Simulation summary

Crystal & Space group & System & Theory & Surface energy [J m-2] \\
\hline
LaYO2Te & I4mm & (100) surface, 8.0 Å film & DFT-PBEsol & 0.9 \\
Bi$_3$PS$_3$(010) slab & P2$_1$/m & 8.1 Å film & PET-OMat-S (machine-learned potential) & 0.3 \\